Calculations on CsNaH<sub>2</sub> (R3m, #160) with mBEEF yield a CBM effective mass of 0.47 mₑ. With PET-OMAD-S (machine-learned potential), we obtain for Au<sub>2</sub>ZnSnTe<sub>4</sub> (I-4, #82) (remark: without LO-TO splitting) an ω<sub>max</sub>(Γ) of 173 1/cm. With GGA-PBEsol, we obtain for Cu<sub>2</sub>CdSiSSe<sub>3</sub> (Cm, #8) (+1.6% uniaxial strain along [100], other dimensions held) a lowest optical phonon frequency at Γ (imaginary shown as negative) of 47.62 1/cm. With GGA-PBEsol, we obtain for BaZn2MgSi2O8 (P-3) a mean atomic volume of 11.6 Å³/atom.